We ran DFT-HSE06 on a zirconium-for-hafnium substitution complexed with a titanium-for-hafnium substitution in orthorhombic HfO2 in Pca21 (charge -1, spin 1/2, about C1 symmetry, nucleus: Hf with 7 O at 2.05 to 2.26 Å, 3.54 Å from the atom with the most spin) (remark: hardly checked against measurements for such a metal; the electron may be partly the host's own; the isotropic part lacks core polarization) and found that its principal ¹⁷⁷Hf hyperfine value (smallest in size) is 4.42 MHz, its principal ¹⁷⁷Hf hyperfine value (middle in size) is 4.63 MHz and its principal ¹⁷⁷Hf hyperfine value (largest in size) is 5.13 MHz.
We ran ωB97M-V//ωB97X-D3(BJ) on the gas-phase abstraction AlH(CH3)2 + Br → Al(CH3)2 + HBr and found that its reaction enthalpy at 298 K is 5.3 kJ/mol, its Gibbs energy of reaction at 100 °C and 1 bar is -1.3 kJ/mol, its Gibbs energy of reaction at 200 °C and 1 bar is -3.2 kJ/mol, its Gibbs energy of reaction at 300 °C and 1 bar is -5.0 kJ/mol and its Gibbs energy of reaction at 400 °C and 1 bar is -6.7 kJ/mol.
We ran DFT-HSE06 on C on N's site next to Ca on Al's site in wurtzite AlN in P63mc (charge -1, spin 1/2, about C3v symmetry, nucleus: Ca with 3 N at 2.19 to 2.20 Å and 1 C at 2.25 Å, part of the defect, 2.25 Å from the atom with the most spin) (remark: the isotropic part lacks core polarization) and found that its isotropic ⁴³Ca hyperfine coupling a is -62.0 MHz and its axial ⁴³Ca hyperfine coupling b (A∥ = a + 2b) is -8.17 MHz.
When the aqueous redox couple [Cu(C2H4NO2)(H2O)3]⁺/[Cu(C2H4NO2)(H2O)], written as [Cu(C2H4NO2)(H2O)3]⁺ + e⁻ ⇌ [Cu(C2H4NO2)(H2O)] + 2 H2O (ligand, in any protonation state: acetohydroxamate) is calculated with LC-ωPBE-D3(BJ)/SMD//B3LYP-D4 with no outer waters and a literature proton hydration energy (remark: the same calculation in ωB97M-V/SMD missed its lab check; the method's mean absolute error on like measurements is 0.44 V), the standard reduction potential vs SHE is 0.22 V.
We ran r2SCAN+rVV10//rev-vdW-DF2 on the reaction Zr(CH3)* → Zr* + CH3* on Al-terminated D023-ZrAl3(110) (remark: the same calculation in rev-vdW-DF2 missed its lab check; the saddle has no imaginary mode on a rigid slab) and found that its activation barrier from the adsorbed reactant is 0.96 eV.
When Fe on Al's site in GaAl3P4 in P-43m (an ordered alloy) is calculated with r2SCAN with HSE06 band edges (remark: less sure for a partly filled d or f shell; this method missed its lab check), the transition level above valence band (0/-1) is 1.35 eV and the transition level below conduction band (0/-1) is 0.95 eV.
We ran HISS on missing O atom near the interface of a HfO2 film on Si(001) (2.7 Å into amorphous HfO2 from interface 1, the upper Si(001) face against HfO2) (remark: one site in one model; one charge is only metastable; a nearby site is lower; a lower state of another sort isn't counted; a lower structure may be missing; the same calculation in HSE06 missed its lab check) and found that its transition level above valence band of Si (+2/+1) is 1.84 eV and its transition level above valence band of Si (+2/0) is 1.69 eV.
When a Zn atom (neighbours O at 1.88, 1.94, 1.97 and 2.07 Å; nearest metal Zn at 2.65 Å; 2.69 Å from the defect) at interstitial H (charge +1; as a hydroxyl; nearest metals Zn at 2.5 Å, In at 2.7 Å, Zn at 2.7 Å, In at 2.8 Å and Ga at 3.1 Å) in amorphous In-Ga-Zn-O (In:Ga:Zn = 2:3:1) is calculated with HSE06 on r2SCAN geometries (remark: such values missed their lab check; a learned potential made the glass; includes a lasting rearrangement of the glass), the quadrupole coupling C_Q of ⁶⁷Zn is 17.7 MHz and the field-gradient asymmetry η is 0.17.